Simulation summary

CoPd (P3m1)
functional: MEAM (force field)
volume: 13.1 Å³/atom